[r2SCAN-D4//ωB97X-D3(BJ)] gas-phase dissociative electron attachment e⁻ + HfF4(SMe2) → HfF3(SMe2) + F⁻ (remark: not checked against measurements): thermochemical threshold energy at 0 K = 3.68 eV
[HSE06 on r2SCAN+rVV10 geometries] t-phase HfO2 (P42/nmc) with 9.38% Mg (cation-site basis) and 4.69% compensating O vacancies (O-site basis), stress-free, one quasi-random Hf29Mg3O61 cell (remark: not checked against measurements; the tetragonal cell is distorted, and is tetragonal only on average; nearer to cubic than to tetragonal): highest filled level relative to the polar Pca21 phase's (aligned at the anions) = -0.23 eV, lowest empty level relative to the polar Pca21 phase's (aligned at the anions) = 0.52 eV
[scalar-relativistic CCSD(T)] an isolated pair of neutral C and Zr atoms, lowest electronic state found, relative to the separate atoms (remark: not checked against measurements): interaction energy (0.125 Å apart) = 11120.4 eV, interaction energy (0.15 Å apart) = 8024.1 eV, interaction energy (0.2 Å apart) = 4683.3 eV, interaction energy (0.25 Å apart) = 3039.7 eV, interaction energy (0.3 Å apart) = 2035.5 eV, interaction energy (0.35 Å apart) = 1394.1 eV
[RPBE//r2SCAN+rVV10] bare CoSi2(111), ending in a Si-Co-Si trilayer, reaction MoO2Cl2 → MoO2Cl* + Cl*, 1.10 nm² cell (remark: not checked against measurements; other bonds change too): reaction energy (from the separated reactants to the adsorbed products) = -1.03 eV
[optB88-vdW//rev-vdW-DF2] Ni(CH2CHCH2)2* → Ni(CH2CHCH2)* + CH2CHCH2* on Ni(111) (remark: the same calculation in rev-vdW-DF2 missed its lab check; close to its periodic image, so may depend on the cell's size; it probably has a faster way to split; DFT didn't follow the whole path): activation barrier from the adsorbed reactant = 0.27 eV, energy of the transition state relative to the gas-phase reactant = -1.67 eV
[LAK on r2SCAN geometries] InGaZnO4 (amorphous, low density, 5.53 g/cm³), O atom (bonded to 1 In, 2 Ga and 1 Zn; 3.73 Å from the defect) at an O vacancy (charge 0; the missing O was bonded to 1 In and 2 Ga; nearest metals Ga at 1.6 Å, In at 1.7 Å, Ga at 2.5 Å, Zn at 3.0 Å and Ga at 3.5 Å) (remark: such values missed their lab check; a learned potential made the glass): quadrupole coupling C_Q of ¹⁷O = 1.87 MHz
[rev-vdW-DF2] C2H4* on Co/Si-terminated CoSi(100): zero-point energy change on adsorption = 0.06 eV, net Bader charge on the adsorbate = -0.19 e, work function change on adsorption (one adsorbate per 1.17 nm²) = -0.29 eV, highest harmonic wavenumber of the adsorbate = 3098 cm-1
[r2SCAN+rVV10] monoclinic P21/c ZrO2 doped with 6.25% Ti on the cation sites, stress-free, one quasi-random Zr30Ti2O64 cell: mean static permittivity (at fixed strain) = 21.1, lowest principal static permittivity (at fixed strain) = 16.7, middle principal static permittivity (at fixed strain) = 22.2, highest principal static permittivity (at fixed strain) = 24.3
[r2SCAN ΔSCF] monoclinic zirconium dioxide, O_{i}–O_{i} pair, charge +2, atom: O with 2 O at 1.46 to 1.50 Å and 2 Zr at 2.31 to 2.55 Å, part of the defect (remark: such values missed their lab check): core-level O 1s binding-energy shift (relative to the mean over O's sites in the perfect crystal) = 5.34 eV, initial-state part of the O 1s shift (relative to the mean over O's sites in the perfect crystal) = 5.81 eV, final-state (screening) part of the O 1s shift (relative to the mean over O's sites in the perfect crystal) = -0.47 eV
[DFT-LDA] Si-doped polar orthorhombic HfO2 (Pca2₁) with Si on 6.25% of cation sites, clamped to the polar phase's (111) plane at -1% biaxial strain, in its own lowest orientation, one quasi-random Hf30Si2O64 cell (remark: not checked against measurements): energy relative to the polar Pca21 film = 0.0 meV per formula unit
[DFT (r2SCAN)] TiAlN2 in I4_1/amd, tetragonal, migration of the Sn_{N}–V_{N} pair, an ordered alloy (remark: this method missed its lab check): activation energy of diffusion at a fixed vacancy concentration = 2.09 eV
[B2GP-PLYP-D3(BJ)//ωB97X-D3(BJ)] dissociative attachment process e + GaH3(NH3) → H⁻ + GaH2(NH3) in the gas phase (remark: not checked against measurements): thermochemical threshold energy at 0 K = 2.98 eV
[DD-PBE0 + transition-state theory with r2SCAN prefactors] O-vacancy defect in an a-In-Ga-O film composition of In:Ga = 2:1 (atomic) (remark: a learned potential made the glass; not checked against measurements): standard deviation over samples of the activation energy of the defect's diffusivity (charge +2, 100 to 400 °C) = 0.17 eV
[RPBE] carbon in Fd-3m, cubic, in shear on (111) along [11-2], other stresses relaxed: true shear stress (at 1.4% shear strain) = 6.69 GPa, true shear stress (at 3.5% shear strain) = 16.4 GPa, true shear stress (at 7% shear strain) = 31.6 GPa, true shear stress (at 10.5% shear strain) = 45.4 GPa, true shear stress (at 14% shear strain) = 57.6 GPa, true shear stress (at 17.5% shear strain) = 68.2 GPa
[HSE06 on r2SCAN+rVV10 geometries] wurtzite GaN with B on 25% of the cation sites, stress-free, one quasi-random Ga36B12N48 cell, lowest unconstrained path found for polarization reversal in 48 formula units (remark: not checked against measurements): switching barrier = 79.0 meV per formula unit
[optB88-vdW//rev-vdW-DF2] elementary step CH3C(CH)CH3* + * → CH3C(C)CH3* + H* on Ir(111) (remark: not checked against measurements): reaction energy (each species adsorbed separately) = -0.55 eV
[B3LYP-D4/C-PCM] Si–C bond cleavage by aqueous OH⁻ in the low-k organosilicate cluster model SiF3-CH3, no further explicit waters, etchant at 1 mol/L, associative path (remark: this method missed its lab check; with so few waters the separated reactants lie too high, so the etchant seems too reactive): Gibbs energy rise at 25 °C (between the two points that set ωB97M-V's barrier) = 165.3 kJ/mol
[r2SCAN+rVV10] fluorinated bixbyite In2O3(111), with 3.4 bridging F per nm², after replacing 1.1 O per nm² by 2 F each, 1.78 nm² cell (remark: from a provisional projection): mean ICOHP of the intact back bonds to F, O before the modification (surface In bonded to 1 F of the added atoms) = -3.50 eV, mean ICOHP of the intact back bonds to F, O after the modification (surface In bonded to 1 F of the added atoms) = -3.54 eV
[r2SCAN ΔSCF on r2SCAN+rVV10 geometries] Mo(110) (clean surface), C atom (in C2H6Al; bonded to 3 H and Al) of reacted AlMe2Cl (split into C2H6Al (on Mo) and Cl (on Mo)), coverage 0.89 per nm² (remark: not checked against measurements; other products may be lower): core-level C 1s binding-energy shift (relative to C bonded to 3 H and Al in gaseous AlMe2Cl, after adding the adsorbate-free surface's work function) = -2.02 eV, initial-state part of the C 1s shift (relative to C bonded to 3 H and Al in gaseous AlMe2Cl, after adding the adsorbate-free surface's work function) = 0.08 eV, final-state (screening) part of the C 1s shift (relative to C bonded to 3 H and Al in gaseous AlMe2Cl, after adding the adsorbate-free surface's work function) = -2.10 eV
[RPBE] CsCl-type ruthenium aluminide, Al_{Ru} (remark: not checked against measurements): relaxation volume = 3.3 Å³, slope of the formation energy with tensile biaxial strain in the (001) plane = -43 meV/%, slope of the formation energy with tensile strain under uniaxial stress along [100] = -14 meV/%
[LAK on r2SCAN geometries] Si3Ge:Al (P-4m2, [Al] = 3.8×10²⁰ cm⁻³, 3.12% of Ge sites), ordered alloy, periodic array of neutral dopants, at the undoped r2SCAN lattice, no spin-orbit coupling (remark: not checked against measurements): shift of the valence band edge on doping (aligned at the host's cores) = 0.073 eV, spectral weight kept by the valence band edge = 94 %, share of the valence band edge on Al = 2.2 %, shift of the conduction band edge on doping (aligned at the host's cores) = 0.036 eV, spectral weight kept by the conduction band edge = 98 %, share of the conduction band edge on Al = 0.4 %
[ωB97M-V//ωB97X-D3(BJ)] the gas-phase dissociative electron attachment e⁻ + SiH2 → SiH + H⁻ (remark: not checked against measurements): thermochemical threshold energy at 0 K = 2.52 eV
[RPBE on r2SCAN+rVV10 geometries] single Ta atom on free-standing monolayer 1H-WSe2 with one Se of the top layer substituted by O (remark: the same calculation in r2SCAN+rVV10 missed its lab check; the highest hop lies on one face, not in the crossing): energy relative to the free atom (at the transition state for passing through) = -0.68 eV, energy relative to an adatom on the pristine sheet (at the transition state for passing through) = 0.51 eV
[transition-state theory on rev-vdW-DF2//r2SCAN+rVV10] bare Si(100), with buckled dimers (p(2×2)), reaction SiCl4 → SiCl3* + Cl* (dissociative adsorption), 1.18 nm² cell (remark: r2SCAN+rVV10 missed its lab check on barriers): log10 of the rate of crossing the barrier in s⁻¹ (from the gas at 1 Torr, per free site, 300 °C) = 4.3, log10 of the rate of crossing the barrier in s⁻¹ (from the gas at 1 Torr, per free site, 400 °C) = 3.9, log10 of the rate constant of crossing the barrier in s⁻¹ (from the adsorbed state, 100 °C) = 10.8, log10 of the rate constant of crossing the barrier in s⁻¹ (from the adsorbed state, 200 °C) = 11.1, log10 of the rate constant of crossing the barrier in s⁻¹ (from the adsorbed state, 300 °C) = 11.3, log10 of the rate constant of crossing the barrier in s⁻¹ (from the adsorbed state, 400 °C) = 11.5
[scalar-relativistic ωB97M-V] free pair of neutral calcium and ruthenium atoms, lowest electronic state found, head-on collision, by centre-of-mass energy (remark: not checked against measurements): distance of closest approach (at 1 eV) = 1.771 Å, distance of closest approach (at 3 eV) = 1.635 Å, distance of closest approach (at 10 eV) = 1.458 Å, distance of closest approach (at 30 eV) = 1.262 Å, distance of closest approach (at 100 eV) = 1.017 Å, distance of closest approach (at 300 eV) = 0.803 Å
[HSE06 on r2SCAN+rVV10 geometries] antipolar orthorhombic (Pbca) Hf0.5Zr0.5O2 doped with 6.25 cat.% La, charge-compensated by oxygen vacancies on 1.56% of the O sites, clamped to the polar phase's (111) plane at -1% biaxial strain, in its own lowest orientation, one quasi-random Hf15Zr15La2O63 cell (remark: not checked against measurements): highest filled level relative to the polar Pca21 film's (aligned at the anions) = -0.02 eV, lowest empty level relative to the polar Pca21 film's (aligned at the anions) = 0.05 eV
[r2SCAN+rVV10] NH adsorbed on hydroxylated monoclinic HfO2(-111), with 2.3 terminal OH and 2.3 bridging OH per nm², coverage 0.76 per nm², intact: deformation energy of the surface = 0.72 eV, deformation energy of the adsorbate = 0.02 eV, interaction energy of the deformed adsorbate and surface = -2.81 eV, nonlocal dispersion term of the adsorption energy = -0.14 eV, zero-point energy change on adsorption = 0.23 eV, highest harmonic wavenumber of the adsorbate = 3486 cm-1
[rev-vdW-DF2] H in place of one Si atom 1.4 Å below the Si-terminated NiSi2(111) surface, H sits at the side of the vacancy, whose formation is included (remark: this method missed its lab check on pure metals): substitution energy (H taken from gaseous ½ H2, Si returned to solid Si) = 1.45 eV, segregation energy (from the like site 4.6 Å deep, negative if this site is favored) = 0.40 eV
[LAK on r2SCAN geometries] amorphous mixed oxide of indium, gallium and zinc in the atomic proportions 2:1:2, Zn atom (bonded to 4 O; 3.30 Å from the defect) at interstitial H (charge -1; as a hydroxyl; nearest metals Zn at 2.4 Å, In at 2.5 Å, Zn at 2.7 Å, Zn at 2.7 Å and In at 2.9 Å) (remark: such values missed their lab check; a learned potential made the glass; metals trap two of the electrons, and in HSE06 such forms are almost never as stable as charge +1; includes a lasting rearrangement of the glass): quadrupole coupling C_Q of ⁶⁷Zn = 29.1 MHz
[rev-vdW-DF2//r2SCAN+rVV10] fluorinated anatase TiO2(101) at 10.3 F/nm², reaction Ti(hfac)2* + 2 F* → Ti vacancy + TiF2(hfac)2(g) at a top Ti atom (originally bonded to 4 O and 2 F), 1.16 nm² cell (remark: not checked against measurements; a state may be metastable; crowded by its periodic images): desorption energy of the etch product = 1.76 eV
[rev-vdW-DF2//r2SCAN+rVV10] bare W(110) slab, Mo(CO)6 adsorbed on a full inhibitor layer of (dimethylamino)trimethylsilane (bound by SiMe3(NMe2) → SiC5H14N* + ½ H2; 2.0 per nm²), 1.48 nm² cell (remark: not checked against measurements; it binds more strongly between the inhibitors): molecular adsorption energy (negative if bound) = -0.37 eV
[CCSD(T)//ωB97X-D3(BJ)] capture of a free electron by vapor-phase Ni(CO)3 with dissociation to Ni(CO)2⁻ + CO (remark: not checked against measurements; spin-contaminated): thermochemical threshold energy at 0 K = 1.06 eV